DFT results

otherwise Br-passivated Si(001)-2×1 surface, reaction SiH3CH3(g) → SiH2CH3* + H* (dissociative adsorption) at the two atoms of one dimer (bare Si and bare Si), surface cell area 2.36 nm² / transition-state theory on HSE06-D3(BJ)//r2SCAN+rVV10 with a ωB97M-V cluster correction (remark: r2SCAN+rVV10 missed its lab check on barriers) / log10 of the rate constant of crossing the barrier in s⁻¹ (from the adsorbed state, 800 °C) 10.8 / log10 of the rate constant of crossing the barrier in s⁻¹ (from the adsorbed state, 1000 °C) 11.1
amorphous SiO2 surface with an OH density of 4.1 nm⁻², reaction O-H* + (O)2SiHCl* → (O)3SiH* + HCl (later ligand exchange; following O-H* + SiHCl3 → O-SiHCl2* + HCl and then O-H* + O-SiHCl2* → (O)2SiHCl* + HCl; the grafted Si is bonded to two O of the surface), surface cell area 1.45 nm² / transition-state theory on RPBE//r2SCAN+rVV10 (remark: r2SCAN+rVV10 missed its lab check on barriers; may be largely strain; one patch of a glass that a learned potential made) / log10 of the rate constant of crossing the barrier in s⁻¹ (100 °C) -17.6 / log10 of the rate constant of crossing the barrier in s⁻¹ (200 °C) -11.3 / log10 of the rate constant of crossing the barrier in s⁻¹ (300 °C) -7.1 / log10 of the rate constant of crossing the barrier in s⁻¹ (400 °C) -4.2
clean silicon (001) surface with a 2×1 reconstruction, reaction SiH3CH3(g) → SiH2CH3* + H* (dissociative adsorption; SiH2CH3 goes to the Ge atom and H to the Si atom) at the two atoms of one dimer (bare Si and bare Ge), surface cell area 2.36 nm² / transition-state theory on HSE06-D3(BJ)//r2SCAN+rVV10 (remark: r2SCAN+rVV10 missed its lab check on barriers) / log10 of the rate constant of crossing the barrier in s⁻¹ (from the adsorbed state, 800 °C) 10.2 / log10 of the rate constant of crossing the barrier in s⁻¹ (from the adsorbed state, 1000 °C) 10.5